First-principles data

compound & space group & system & theory & remark & result \\
\hline
polar orthorhombic (Pca21) ZrO2 with uncompensated vacancies on 3.12% of the O sites & - & clamped to the polar phase's (111) plane at +2% biaxial strain, in its own lowest orientation, Zr32O62 cell & r2SCAN+rVV10 & - & cell volume normalised by the number of cation sites 34.54 Å3; average biaxial film stress σf (compressive negative) 6.1 GPa \\
zinc-blende GaAs & F-43m & Be on Ga's site next to a vacancy of Ga, net spin 2 μB at charge -2 and 1 μB at charge -3 & DD-r2SCAN & the pair isn't bound at some charges & triple acceptor level (3-/2-) above Ev 0.70 eV; triple acceptor level (3-/2-) below Ec 0.65 eV \\
V-doped ZnO (P63mc, 6.25% of Zn sites substituted, 2.6×10²¹ cm⁻³) & - & periodic dopants in the neutral charge state, lattice vectors of the r2SCAN-relaxed undoped host, spin-orbit effects omitted & DFT-r2SCAN & the same calculation in HSE06 missed its lab check; the Fermi level is uncertain & Fermi energy EF above the valence-band maximum (VBM) 2.909 eV; shift of the absorption edge to higher energy 1.896 eV \\
Ga1 P1 & - & P-site Br, atoms exchanged with reservoirs of the pure elements & DFT-HSE06 & not checked against measurements & formation energy for EF in the middle of the band gap 1.79 eV; equilibrium charge state for a mid-gap Fermi level 2 e; ΔEf(q = +2) with the Fermi energy at the VBM -0.47 eV; ΔEf(q = +1) with the Fermi energy at the VBM 1.16 eV; ΔEf(q = 0) with the Fermi energy at the VBM 3.13 eV \\
germanium vacancy close to the Ge(001)/Al₂O₃ interface & - & Al₂O₃/Ge(001) interface 1 at the upper face of the Ge, 7.6 Å deep in Ge, site with Ge coordination number 4 & HISS & one site in one model; one charge is only metastable; includes a wider rearrangement of the stack; a nearby site is lower; a lower state of another sort isn't counted; not converged with the cell's size; the same calculation in HSE06 missed its lab check & E(-3/-4) − EV, with EV of Ge 1.11 eV \\
oxidation of the Ge–Si bond in the SiGe cluster model GeH(SiH₃)(OH)-SiH₃ by ClO⁻ in water & - & 1 M etchant plus 3 more explicit water molecules, one-step oxidation channel, not the lowest channel identified & ωB97M-V/SMD//B3LYP-D4 & this method missed its lab check; only the oxidant's O transfer was searched, and its Cl transfer may be much faster; ωB97M-V's barriers for Ge and SiGe are far above those from measured etch rates & largest free energy barrier at 25 °C measured from the reactants or any preceding minimum 51.7 kJ mol⁻¹ \\
step N₂H₄* → NH₂NH* + H* on hfac-precovered Ir(111) (1.9 hfac/nm²) & - & 1.61 nm² cell, hfac: hexafluoroacetylacetonate & optB88-vdW//rev-vdW-DF2 & the same calculation in rev-vdW-DF2 missed its lab check on clean surfaces' barriers; the barrier may be too high, as the path starts above the reactants' lowest state; any barrier to entering the layer is left out & Ea,app (from the gas-phase reactant) -1.15 eV \\
uncovered (110) surface of SnO₂ with the rutile structure & - & ordered monolayer of the phosphonic acid C6H2F5O3P (R-PO(OH)2 → RPO3H* + H*, R = pentafluorophenyl, H* on a surface anion), areal density 3.11 nm⁻², 2-molecule supercell & BEEF-vdW on rev-vdW-DF2 geometries & not checked against measurements; sensitive to the slab's thickness; protons moved, so the layer isn't quite the equation's product & reaction energy per molecule relative to the uncoated surface and gas-phase molecules (negative = favorable) -2.98 eV \\
a single Mn adatom on Al(111) under 3% of biaxial compression & - & - & r2SCAN+rVV10 & this method missed its lab check on metal adatoms & adatom adsorption energy, E_ads = E(slab+atom) − E(slab) − E(atom) -1.925 eV \\
Si_S in free-standing monolayer 1T-ZrS₂ & - & - & DFT-HSE06 & such sites, shapes and spins missed their lab check & Bader partial charge on the Si atom, cell charge -2 -1.06 e \\
initially clean Si(100)-p(2×2) (asymmetric dimers) with 5.1 HBr/nm² added & - & recoil ejection of H from the surface, single recoil event of 3.932 eV, H knocked outward at 0° to the surface normal, starting 1.07 Å below the highest atom, 1 H-Si bond to the substrate, 1.18 nm² supercell at 0 K & r2SCAN molecular dynamics & - & kinetic energy of the hydrogen atom's motion normal to the surface at 84.98 fs into the trajectory 0.09 eV; kinetic energy of the hydrogen atom's motion normal to the surface at 96.96 fs into the trajectory 0.08 eV \\
amorphous oxide with a metal composition of In:Ga:Zn = 1:3:6 & - & O atom (bonded to 4 Zn; 3.05 Å from the defect) at interstitial H (charge -1; as a hydroxyl; nearest metals Ga at 2.3 Å, Zn at 2.3 Å, Zn at 2.6 Å, Zn at 2.7 Å and Zn at 2.8 Å) & DFT-r2SCAN & not checked against measurements; a learned potential made the glass; metals trap two of the electrons, and in HSE06 such forms are almost never as stable as charge +1; without the cell's charged background, about 0.2 eV higher per unit of positive charge; with the core hole its sign may differ & initial-state O 1s core-level binding energy shift relative to the O average in the defect-free film -0.17 eV; ΔEB(O 1s, initial state) with respect to the same site in the defect-free cell 0.00 eV \\
Al1 N1 & - & Al-site Ti adjacent to interstitial H, charge -1, spin 1/2, about Cs symmetry, nucleus: Al with 4 N at 1.83 to 1.91 Å, 3.17 Å from the atom with the most spin, mean of 2 alike & r2SCAN on HSE06 geometries & the sign means little, as η is near 1 & aluminum-27 nuclear quadrupole coupling eQV_zz/h 3.27 MHz \\
Hf–O bond cleavage in Hf(OH)₃-OHf(OH)₃ (a cluster model of HfO₂) by HF in aqueous solution & - & etchant at 1 mol/L, no additional explicit waters, path with prior binding of the new group to the metal & LC-ωPBE-D3(BJ)/SMD//B3LYP-D4 & this method missed its lab check; includes the metal's uptake of water; the metal may hold too few waters; forms with a further bridge, which can be much lower, were left out & ΔG(separated reactants → reactant complex) at 25 °C -18.2 kJ mol⁻¹; Gibbs free energy difference ΔG at 25 °C of transition state 1 (Hf-F formation accompanied by H transfer) with respect to the sum of the isolated reactants -10.7 kJ mol⁻¹; free energy of intermediate 1 (bond not yet cleaved, new ligand other than water bound to the metal) at 25 °C with respect to the separated reactants -85.6 kJ mol⁻¹; Gibbs energy ΔG of transition state 2 (transfer of hydrogen) relative to the infinitely separated reactants at 25 °C -21.5 kJ mol⁻¹; G(INT2) − G(separated reactants) at 25 °C (bond intact, new non-aqua ligand on the metal) -70.0 kJ mol⁻¹; ΔGPC relative to isolated reactants (T = 25 °C) -23.2 kJ mol⁻¹ \\
amorphous SiO₂ bearing 2.1 trimethylsiloxy (OSiMe3) groups and 2.1 OH per nm² & - & C atom (in C6H10; bonded to 3 H and C; one of 2 alike) of reacted 3-hexyne (turned into C7H13 (with CH3 from the slab, on Si)), surface concentration Γ = 0.69 nm⁻² & r2SCAN+rVV10 & one small patch, and a learned potential made the glass; the surface is metastable, as it has a lower form; other products may be lower & r(C-H) 1.09 Å; internuclear distance of the carbon-carbon bond 1.53 Å; height relative to the topmost heavy atom of the surface before adsorption 0.8 Å \\
O3 Sr1 Ti1(111) surface & Pm-3m, #221 & cubic perovskite structure, 15.8 Å slab, relaxed in the 1×1 cell, a cut that shares one atomic plane's atoms between the two sides, with O outermost on one side and Sr and O on the other, on the side cut with Sr and O outermost, for the O atom 2.14 Å below the outermost atom & DFT-r2SCAN & in r2SCAN the structure is unstable, or nearly so, even before it's strained; may depend on the slab's thickness & out-of-plane displacement Δz from the bulk site (positive outward) 0.35 Å; lateral atomic relaxation from the bulk-truncated position 0.31 Å; partial charge from Bader analysis -1.36 e; shortest oxygen-titanium distance 1.916 Å \\